Calculated properties

cubic BaSnO3 (No. 221), antimony-for-tin substitution (Sb_Sn), Δμ at the growth limit of lowest defect ΔH_f by r2SCAN with HSE06 band edges (remark: further charges may be stable; Its formation energy is below zero at every Fermi level, so either the crystal takes up this defect in bulk, or a competing phase that would limit it isn't listed) -> formation energy with Fermi level at valence band top (charge 0) -0.31 eV
Nb2O2(Se2O5)(SeO3)2 (No. 7), titanium-for-niobium substitution (Ti_Nb), 2a site (0.35, 0.49, 0.89), most favorable growth conditions for the defect by r2SCAN with HSE06 band edges -> formation energy with Fermi level at valence band top (charge +2) 0.30 eV, formation energy with Fermi level at valence band top (charge -1) 2.42 eV
B-Ta2O5 (No. 15), palladium-for-tantalum substitution (Pd_Ta), Δμ at the growth limit of lowest defect ΔH_f by r2SCAN with HSE06 band edges -> formation energy with Fermi level at valence band top (charge +1) 2.28 eV, formation energy with Fermi level at valence band top (charge 0) 3.17 eV, formation energy with Fermi level at valence band top (charge -1) 4.48 eV, formation energy with Fermi level at valence band top (charge -2) 7.25 eV, formation energy with Fermi level at valence band top (charge -3) 10.34 eV, formation energy with Fermi level at valence band top (charge -4) 14.85 eV
CuAu-ordered Ga2AsP (No. 115), manganese-for-gallium substitution (Mn_Ga), Δμ at the growth limit of lowest defect ΔH_f by r2SCAN with HSE06 band edges -> formation energy with Fermi level at valence band top (charge +1) 1.32 eV, formation energy with Fermi level at valence band top (charge 0) 0.99 eV, formation energy with Fermi level at valence band top (charge -1) 1.48 eV
TiSnO3 (No. 11), titanium interstitial (Ti_i), Δμ at the growth limit of lowest defect ΔH_f by r2SCAN+rVV10 with HSE06 band edges (remark: further charges may be stable) -> formation energy with Fermi level at valence band top (charge +4) -2.26 eV, formation energy with Fermi level at valence band top (charge +3) -0.99 eV, formation energy with Fermi level at valence band top (charge +2) 0.74 eV
ZnRhF5 (No. 15), zinc interstitial (Zn_i), Δμ at the growth limit of lowest defect ΔH_f by r2SCAN with HSE06 band edges (remark: further charges may be stable) -> formation energy with Fermi level at valence band top (charge +1) 0.09 eV
MgB2C2 (No. 64), boron interstitial (B_i), Δμ at the growth limit of lowest defect ΔH_f by r2SCAN with HSE06 band edges (remark: further charges may be stable) -> formation energy with Fermi level at valence band top (charge -3) 8.51 eV
AgZnInSe3 (No. 8), manganese-for-zinc substitution (Mn_Zn), Δμ at the growth limit of lowest defect ΔH_f by r2SCAN+rVV10 with HSE06 band edges -> formation energy with Fermi level at valence band top (charge +1) 0.51 eV, formation energy with Fermi level at valence band top (charge 0) 0.08 eV
monoclinic wolframite ScNbO4, niobium antisite on the scandium site (Nb_Sc), Δμ at the growth limit of lowest defect ΔH_f by r2SCAN with HSE06 band edges -> formation energy with Fermi level at valence band top (charge +2) -7.53 eV, formation energy with Fermi level at valence band top (charge +1) -3.56 eV, formation energy with Fermi level at valence band top (charge 0) 0.76 eV, formation energy with Fermi level at valence band top (charge -1) 5.47 eV, formation energy with Fermi level at valence band top (charge -2) 10.77 eV
SrCa3O4 (No. 221), calcium interstitial (Ca_i), Δμ at the growth limit of lowest defect ΔH_f by r2SCAN with HSE06 band edges (remark: further charges may be stable) -> formation energy with Fermi level at valence band top (charge +2) -1.82 eV
Ruddlesden-Popper Sr2SnO4 (No. 139), nitrogen-for-oxygen substitution (N_O), 4c site at fractional coordinates (0, 0.5, 0), growth optimized for forming this defect by r2SCAN with HSE06 band edges -> formation energy with Fermi level at valence band top (charge +2) -0.10 eV
CuPt-ordered GaAlAs2, aluminum interstitial (Al_i), Δμ at the growth limit of lowest defect ΔH_f by r2SCAN with HSE06 band edges -> formation energy with Fermi level at valence band top (charge +2) 1.77 eV, formation energy with Fermi level at valence band top (charge +1) 1.68 eV, formation energy with Fermi level at valence band top (charge 0) 3.38 eV, formation energy with Fermi level at valence band top (charge -1) 5.33 eV
Al4TiO8 (No. 12), titanium antisite on the aluminum site (Ti_Al), 4i site at (0.24, 0, 0.63), under the growth conditions most favorable for the defect by r2SCAN with HSE06 band edges (remark: further charges may be stable; Its formation energy is below zero at every Fermi level, so either the crystal takes up this defect in bulk, or a competing phase that would limit it isn't listed) -> formation energy with Fermi level at valence band top (charge 0) -0.39 eV
T-YNbO4, niobium interstitial (Nb_i), Δμ at the growth limit of lowest defect ΔH_f by r2SCAN with HSE06 band edges -> formation energy with Fermi level at valence band top (charge +5) -13.50 eV, formation energy with Fermi level at valence band top (charge +4) -10.35 eV, formation energy with Fermi level at valence band top (charge +3) -7.51 eV, formation energy with Fermi level at valence band top (charge +2) -4.22 eV, formation energy with Fermi level at valence band top (charge +1) -0.73 eV, formation energy with Fermi level at valence band top (charge 0) 3.65 eV
Ba2Bi2O7 (No. 74), lanthanum-for-barium substitution (La_Ba), 4a site at x = 0, y = 0, z = 0, in equilibrium with the competing phases the host would decompose into by r2SCAN with HSE06 band edges (remark: further charges may be stable; Its formation energy is below zero at every Fermi level, so either the crystal takes up this defect in bulk, or a competing phase that would limit it isn't listed) -> formation energy with Fermi level at valence band top (charge +1) -1.91 eV, formation energy with Fermi level at valence band top (charge 0) -0.49 eV
HfAs2O7 (No. 14), arsenic antisite on the hafnium site (As_Hf), Δμ at the growth limit of lowest defect ΔH_f by r2SCAN with HSE06 band edges -> formation energy with Fermi level at valence band top (charge +1) -1.79 eV, formation energy with Fermi level at valence band top (charge 0) 1.69 eV, formation energy with Fermi level at valence band top (charge -1) 4.88 eV
Ba3AlF9 (Pnma), La on Ba's site, site 4c at 0.05 0.25 0.1, in the growth that favours it most by r2SCAN with HSE06 band edges (remark: further charges may be stable) -> formation energy with Fermi level at valence band top (charge +1) -5.94 eV, formation energy with Fermi level at valence band top (charge -3) 27.20 eV
Na3Ag3W2O6F6 (R-3), Ni on W's site, in equilibrium with the phases into which the crystal would decompose by r2SCAN with HSE06 band edges -> formation energy with Fermi level at valence band top (charge +2) 2.29 eV, formation energy with Fermi level at valence band top (charge +1) 2.51 eV, formation energy with Fermi level at valence band top (charge 0) 3.28 eV, formation energy with Fermi level at valence band top (charge -1) 4.78 eV, formation energy with Fermi level at valence band top (charge -2) 6.89 eV, formation energy with Fermi level at valence band top (charge -3) 10.05 eV
diamond-cubic Ge (Fd-3m), interstitial F, in the growth that favours it most by r2SCAN with HSE06 band edges -> formation energy with Fermi level at valence band top (charge +1) 1.52 eV
Mg4ZrN4 (No. 2), niobium-for-zirconium substitution (Nb_Zr), Δμ at the growth limit of lowest defect ΔH_f by r2SCAN with HSE06 band edges (remark: further charges may be stable; Its formation energy is below zero at every Fermi level, so either the crystal takes up this defect in bulk, or a competing phase that would limit it isn't listed) -> formation energy with Fermi level at valence band top (charge +1) -2.63 eV, formation energy with Fermi level at valence band top (charge 0) -0.25 eV
cubic BaZrO3 (Pm-3m), Nb on Zr's site, in the growth that favours it most by r2SCAN with HSE06 band edges (remark: further charges may be stable) -> formation energy with Fermi level at valence band top (charge +1) -3.74 eV, formation energy with Fermi level at valence band top (charge 0) 0.09 eV, formation energy with Fermi level at valence band top (charge -1) 4.88 eV, formation energy with Fermi level at valence band top (charge -2) 9.52 eV
LiTa3O8 (C2/c), W on Ta's site, site 4e at 0 0.67 0.25, in the growth that favours it most by r2SCAN with HSE06 band edges -> formation energy with Fermi level at valence band top (charge +1) -3.08 eV, formation energy with Fermi level at valence band top (charge 0) 0.72 eV, formation energy with Fermi level at valence band top (charge -1) 4.88 eV, formation energy with Fermi level at valence band top (charge -2) 9.57 eV